Formula  Symmetry  Case  Theory  Remark  Result
RbPaO3  Pm-3m  (100) surface  DFT-r2SCAN  -  surface energy 0.88 J/m2
C14 HfFe2  P63/mmc  -  DFT-r2SCAN  -  formation energy -0.25 eV/atom
monoclinic ordered AgAlSe0.5S1.5  C2, no. 5  -  DFT-HSE06  -  calculated band gap 2.96 eV
BaMg2O3  P-3m1  -  DFT-HSE06  -  calculated least direct gap 3.13 eV; calculated band gap with spin-orbit coupling 2.79 eV
rhombohedral SnP2S6  R3, no. 146  -  r2SCAN+rVV10  -  shear modulus 17 GPa; Young's modulus 42 GPa
Y4CN  C2/m  (100) surface  DFT-r2SCAN  -  surface energy 1.04 J/m2
tetragonal ReCr8  I4/mmm, no. 139  -  DFT-r2SCAN  with spin-orbit coupling  energy above competing phases 43 meV/atom
trigonal Co3Fe2Mn  P-3m1, no. 164  -  DFT-r2SCAN  -  width of the hyperbolic range of photon energy 0.00 eV; chroma C* 2; lightness L* 79; redness a* 2; yellowness b* 0.0; least plasma energy over polarisations 4.20 eV